Computed values

A sheet of MgSn4ZnO6 [Cm] (2 layers) was studied in HISS, where its electron band mass equals 0.91 mₑ.